Compound; Space group; Case; Method; Remark; Result
ThCr2Si2-type As₂BaRu₂; -; r2SCAN structure; DFT (r2SCAN); -; "resistivity–mean free path product for transport along a, constant-λ approximation 23.4 ×10⁻¹⁶ Ω m²; (ρ₀λ)_c, constant mean free path 38.9 ×10⁻¹⁶ Ω m²; resistivity × mean free path (constant MFP, based on direction-averaged conductivity) 26.9 ×10⁻¹⁶ Ω m²"
hexagonal intermetallic BaIr₂In₉; P6/mmm; r2SCAN structure; r2SCAN + spin-orbit coupling; -; "resistivity–mean free path product for transport along a, constant-λ approximation 54.3 ×10⁻¹⁶ Ω m²; (ρ₀λ)_c, constant mean free path 34.9 ×10⁻¹⁶ Ω m²; resistivity × mean free path (constant MFP, based on direction-averaged conductivity) 45.8 ×10⁻¹⁶ Ω m²"
tetragonal intermetallic LaPd₂Al₂; P4/nmm; r2SCAN structure; DFT-PBEsol; -; "resistivity–mean free path product for transport along a, constant-λ approximation 9.78 ×10⁻¹⁶ Ω m²; (ρ₀λ)_c, constant mean free path 32.6 ×10⁻¹⁶ Ω m²; resistivity × mean free path (constant MFP, based on direction-averaged conductivity) 12.8 ×10⁻¹⁶ Ω m²"
rhombohedral lithium barium magnesium silicide Li₂BaMg₂Si₂; R3̄m; r2SCAN structure; DFT-PBEsol; it has a gap, or nearly one, in some functional, so may be no metal; "resistivity–mean free path product for transport along a, constant-λ approximation 87.5 ×10⁻¹⁶ Ω m²; (ρ₀λ)_c, constant mean free path 97.8 ×10⁻¹⁶ Ω m²; resistivity × mean free path (constant MFP, based on direction-averaged conductivity) 90.7 ×10⁻¹⁶ Ω m²"
YRh2B2C; I4/mmm; r2SCAN structure; DFT (r2SCAN); -; "resistivity–mean free path product for transport along a, constant-λ approximation 12.6 ×10⁻¹⁶ Ω m²; (ρ₀λ)_c, constant mean free path 15.4 ×10⁻¹⁶ Ω m²; resistivity × mean free path (constant MFP, based on direction-averaged conductivity) 13.4 ×10⁻¹⁶ Ω m²"
cubic intermetallic Y₄PdGa₁₂; Im3̄m; r2SCAN structure; DFT-PBEsol; -; resistivity–mean free path product, constant-λ approximation 26.7 ×10⁻¹⁶ Ω m²
orthorhombic zirconium platinum germanide ZrPtGe; Pnma; r2SCAN structure, axes b < a < c; DFT-PBEsol; its Fermi surface is small, so slight doping could change this greatly; "resistivity–mean free path product for transport along a, constant-λ approximation 192 ×10⁻¹⁶ Ω m²; product of bulk resistivity and electron mean free path for current along b, with constant mean free path 114 ×10⁻¹⁶ Ω m²; (ρ₀λ)_c, constant mean free path 168 ×10⁻¹⁶ Ω m²; resistivity × mean free path (constant MFP, based on direction-averaged conductivity) 150 ×10⁻¹⁶ Ω m²"
orthorhombic intermetallic Y₁₁Ni₄In₉; Cmmm; r2SCAN structure, axes c < a < b; r2SCAN + spin-orbit coupling; -; "resistivity–mean free path product for transport along a, constant-λ approximation 46.1 ×10⁻¹⁶ Ω m²; product of bulk resistivity and electron mean free path for current along b, with constant mean free path 62.9 ×10⁻¹⁶ Ω m²; (ρ₀λ)_c, constant mean free path 14.7 ×10⁻¹⁶ Ω m²; resistivity × mean free path (constant MFP, based on direction-averaged conductivity) 28.4 ×10⁻¹⁶ Ω m²"
orthorhombic strontium rhodium boride Sr₃Rh₈B₆; Fmmm; r2SCAN structure, axes a < b < c; LAK; -; "resistivity–mean free path product for transport along a, constant-λ approximation 21.6 ×10⁻¹⁶ Ω m²; product of bulk resistivity and electron mean free path for current along b, with constant mean free path 24.4 ×10⁻¹⁶ Ω m²; (ρ₀λ)_c, constant mean free path 23.0 ×10⁻¹⁶ Ω m²; resistivity × mean free path (constant MFP, based on direction-averaged conductivity) 22.9 ×10⁻¹⁶ Ω m²"
orthorhombic intermetallic NaAuSn; Pnma; r2SCAN structure, axes b < a < c; hybrid DFT (HSE06); -; "resistivity–mean free path product for transport along a, constant-λ approximation 38.5 ×10⁻¹⁶ Ω m²; product of bulk resistivity and electron mean free path for current along b, with constant mean free path 20.1 ×10⁻¹⁶ Ω m²; (ρ₀λ)_c, constant mean free path 23.2 ×10⁻¹⁶ Ω m²; resistivity × mean free path (constant MFP, based on direction-averaged conductivity) 25.2 ×10⁻¹⁶ Ω m²"
γ-CMo; -; r2SCAN structure; r2SCAN + spin-orbit coupling; -; "resistivity–mean free path product for transport along a, constant-λ approximation 16.1 ×10⁻¹⁶ Ω m²; (ρ₀λ)_c, constant mean free path 20.6 ×10⁻¹⁶ Ω m²; resistivity × mean free path (constant MFP, based on direction-averaged conductivity) 17.4 ×10⁻¹⁶ Ω m²"
half-Heusler CuMgSb; -; r2SCAN structure; LAK; -; resistivity–mean free path product, constant-λ approximation 50.9 ×10⁻¹⁶ Ω m²
trigonal platinum telluride PtTe₂; P3̄m1; r2SCAN structure; DFT (r2SCAN); without dispersion, so weakly bound layers or chains may lie too far apart; "resistivity–mean free path product for transport along a, constant-λ approximation 24.8 ×10⁻¹⁶ Ω m²; (ρ₀λ)_c, constant mean free path 22.2 ×10⁻¹⁶ Ω m²; resistivity × mean free path (constant MFP, based on direction-averaged conductivity) 23.9 ×10⁻¹⁶ Ω m²"
orthorhombic intermetallic SrPdCd₂; Cmcm; r2SCAN structure, axes a < c < b; LAK; -; "resistivity–mean free path product for transport along a, constant-λ approximation 14.1 ×10⁻¹⁶ Ω m²; product of bulk resistivity and electron mean free path for current along b, with constant mean free path 24.8 ×10⁻¹⁶ Ω m²; (ρ₀λ)_c, constant mean free path 11.8 ×10⁻¹⁶ Ω m²; resistivity × mean free path (constant MFP, based on direction-averaged conductivity) 15.3 ×10⁻¹⁶ Ω m²"
hexagonal lutetium nickel boride LuNi₄B; P6/mmm; r2SCAN structure; r2SCAN + spin-orbit coupling; -; "resistivity–mean free path product for transport along a, constant-λ approximation 22.8 ×10⁻¹⁶ Ω m²; (ρ₀λ)_c, constant mean free path 8.97 ×10⁻¹⁶ Ω m²; resistivity × mean free path (constant MFP, based on direction-averaged conductivity) 15.1 ×10⁻¹⁶ Ω m²"
tetragonal intermetallic Ru₂Al₃; I4/mmm; -; hybrid DFT (HSE06); not checked against measurements; "resistivity–mean free path product for transport along a, constant-λ approximation 14.0 ×10⁻¹⁶ Ω m²; (ρ₀λ)_c, constant mean free path 31.8 ×10⁻¹⁶ Ω m²; directionally averaged resistivity–mean free path product, constant-λ approximation 17.2 ×10⁻¹⁶ Ω m²"
tetragonal tantalum arsenide Ta₅As₄; I4/m; r2SCAN structure; DFT-PBEsol; -; "resistivity–mean free path product for transport along a, constant-λ approximation 38.2 ×10⁻¹⁶ Ω m²; (ρ₀λ)_c, constant mean free path 19.5 ×10⁻¹⁶ Ω m²; resistivity × mean free path (constant MFP, based on direction-averaged conductivity) 28.9 ×10⁻¹⁶ Ω m²"
orthorhombic intermetallic YNiAl₃; Pnma; r2SCAN structure, axes b < a < c; hybrid DFT (HSE06); -; "resistivity–mean free path product for transport along a, constant-λ approximation 31.4 ×10⁻¹⁶ Ω m²; product of bulk resistivity and electron mean free path for current along b, with constant mean free path 9.90 ×10⁻¹⁶ Ω m²; (ρ₀λ)_c, constant mean free path 43.9 ×10⁻¹⁶ Ω m²; resistivity × mean free path (constant MFP, based on direction-averaged conductivity) 19.3 ×10⁻¹⁶ Ω m²"
hexagonal CuS; -; r2SCAN structure; LAK; -; "resistivity–mean free path product for transport along a, constant-λ approximation 15.6 ×10⁻¹⁶ Ω m²; (ρ₀λ)_c, constant mean free path 119 ×10⁻¹⁶ Ω m²; resistivity × mean free path (constant MFP, based on direction-averaged conductivity) 22.0 ×10⁻¹⁶ Ω m²"
orthorhombic zirconium phosphide ZrP₂; Pnma; r2SCAN structure, axes b < a < c; r2SCAN + spin-orbit coupling; -; "resistivity–mean free path product for transport along a, constant-λ approximation 39.0 ×10⁻¹⁶ Ω m²; product of bulk resistivity and electron mean free path for current along b, with constant mean free path 50.4 ×10⁻¹⁶ Ω m²; (ρ₀λ)_c, constant mean free path 96.4 ×10⁻¹⁶ Ω m²; resistivity × mean free path (constant MFP, based on direction-averaged conductivity) 53.7 ×10⁻¹⁶ Ω m²"
A15 IrV₃; Pm3̄n; r2SCAN structure; r2SCAN + spin-orbit coupling; -; resistivity–mean free path product, constant-λ approximation 14.4 ×10⁻¹⁶ Ω m²
hexagonal intermetallic Zr₅Pb₃Sn; P6₃/mcm; r2SCAN structure; DFT-PBEsol; -; "resistivity–mean free path product for transport along a, constant-λ approximation 35.6 ×10⁻¹⁶ Ω m²; (ρ₀λ)_c, constant mean free path 14.3 ×10⁻¹⁶ Ω m²; resistivity × mean free path (constant MFP, based on direction-averaged conductivity) 23.8 ×10⁻¹⁶ Ω m²"
Ta3Sn; Pm-3n; r2SCAN structure; r2SCAN + spin-orbit coupling; -; resistivity–mean free path product, constant-λ approximation 11.0 ×10⁻¹⁶ Ω m²
RhZn; Pm-3m; -; LAK; not checked against measurements; resistivity–mean free path product, constant-λ approximation 7.36 ×10⁻¹⁶ Ω m²